gold lead phosphide Au2PbP2 (Cmcm, No. 63) by DFT (r2SCAN) -> magnetic moment 0.00 Bohr magnetons per atom
Ca3MgO (Pm-3m) by r2SCAN+rVV10 -> magnetic moment 0.00 Bohr magnetons per atom
intermetallic Sc6FeCu5 (Immm, No. 71) by DFT (r2SCAN) -> magnetic moment 0.00 Bohr magnetons per atom
Sc5AsSe4 (I4/m, No. 87) by r2SCAN+rVV10 -> magnetic moment 0.00 Bohr magnetons per atom
TaTeS (P21/m) by DFT (r2SCAN) -> magnetic moment 0.00 Bohr magnetons per atom
CaCoTi(PO4)3 (R3c, No. 161) by DFT (r2SCAN) -> magnetic moment 0.00 Bohr magnetons per atom
strontium copper iron oxide Sr4CuFe3O12 (P4/mmm, No. 123) by r2SCAN+U -> magnetic moment 0.53 Bohr magnetons per atom
PaIr3 (Pm-3m) by DFT (r2SCAN) -> magnetic moment 0.00 Bohr magnetons per atom